When ZnIr₃Sc₄ (R-3m) is calculated with r2SCAN meta-GGA, the free-carrier plasma frequency is 3.83 eV, the square root of the mean-square Fermi velocity is 5.40 ×10⁵ m/s, the ρλ is 19.2 ×10⁻¹⁶ Ω m², the ħω_p,min is 3.69 eV, the ħω_p (max) is 3.90 eV and the ρλ along the most favorable axis is 18.9 ×10⁻¹⁶ Ω m².
When NiFe₃P₂ (Pmc2₁) is calculated with r2SCAN meta-GGA, the free-carrier plasma frequency is 1.87 eV, the square root of the mean-square Fermi velocity is 1.97 ×10⁵ m/s, the ρλ is 30.2 ×10⁻¹⁶ Ω m², the ħω_p,min is 1.76 eV, the ħω_p (max) is 2.06 eV and the ρλ along the most favorable axis is 26.4 ×10⁻¹⁶ Ω m².